Simulation summary

At the r²SCAN+U+rVV10 level, VO₄BFH in P1̄, no. 2 shows an E_form of -2.19 eV per atom. At the r2SCAN level, Pt₄Ni₅ in C2/m, no. 12 shows an E_form of -0.09 eV per atom. According to r²SCAN+rVV10, Al12O17 in Cmcm has an E_form of -3.16 eV per atom. At the r²SCAN+rVV10 level, Ra5PS3 in P21/m shows an E_form of -1.78 eV per atom. At the r2SCAN level, AlCo₃Mn₂ in Cmmm, no. 65 shows an E_form of -0.27 eV per atom. At the r²SCAN+rVV10 level, Cs2ZrSnTe4 in P2/c shows an E_form of -1.01 eV per atom. According to r²SCAN+U, MnFe2VSb(PO4)6 in R3 has an E_form of -2.26 eV per atom. According to r2SCAN, Zr₃SiC₂N₂ in P6₃mc, no. 186 has an E_form of -1.20 eV per atom. According to r²SCAN+rVV10, Be₂HgTe₃ in Cmc2₁, no. 36 has an E_form of -0.35 eV per atom. At the r2SCAN level, ZnPt₈ in I4/mmm, no. 139 shows an E_form of -0.18 eV per atom. According to r2SCAN, ZnBeCu₇Pt₁₆Lu₇ in Imm2, no. 44 has an E_form of -0.87 eV per atom. According to HSEsol, BeB₁₂H₁₂ in C2/m, no. 12 has an E_form of -0.21 eV per atom. According to r²SCAN+U, V₂SiO₄ in Fd3̄m, no. 227 has an E_form of -2.61 eV per atom. At the r2SCAN level, AuW₂Ta in P4/nmm, no. 129 shows an E_form of -0.03 eV per atom. At the PBEsol level, CrTa₃C₄ in Pm3̄m, no. 221 shows an E_form of -0.45 eV per atom. At the r2SCAN level, Al₄Si₁₃C₁₅PN₃ in P3, no. 143 shows an E_form of -0.48 eV per atom. At the r2SCAN level, Pd₃W in P6₃/mmc, no. 194 (NSP calculation) shows an E_form of 0.06 eV per atom. According to PBEsol, Ir4Ge5 in P-4c2 has an E_form of -0.36 eV per atom. According to r²SCAN+rVV10, KTi4O3N2 in P-6m2 has an E_form of -2.45 eV per atom. According to r²SCAN+rVV10, NbKTe₂ in P6₃/mmc, no. 194 has an E_form of -0.78 eV per atom. According to r2SCAN, CoTi₂ in I4/mmm, no. 139 has an E_form of -0.26 eV per atom. At the r2SCAN level, LaF₃ (lanthanum fluoride) in Pnma, no. 62 shows an E_form of -4.51 eV per atom. Measurements on LaF3 (P-3c1) find a formation enthalpy of -4.39 eV/atom (298 K). According to r2SCAN, IrSc₃ in Pnma, no. 62 has an E_form of -0.67 eV per atom. At the r2SCAN level, AlAuPd₈ in P4/m, no. 83 shows an E_form of -0.30 eV per atom.